Computed values

| formula | case | theory | remark | magnitude of the electrostatic potential step across a lone α-In2Se3-type Ga2Se3 layer on this lattice [V] | change in the electrostatic potential step (vacuum above minus below) [mV] | switchable 2D polarization (half the magnitude of the change in the vertical dipole per area) [pC/m] | interlayer binding energy (in AbBcA BaAcB stacking) [meV/Å²] |
|---|---|---|---|---|---|---|---|
| bilayer of α-In2Se3-type Ga2Se3 (fourfold side down) sliding from AbBcA BaAcB to AbBcA CbBaC stacking | stacking sequence read from the bottom up, capital letters denote anions | r²SCAN+rVV10 | not checked against measurements | 1.285 | -47.0 | 0.208 | 16.21 |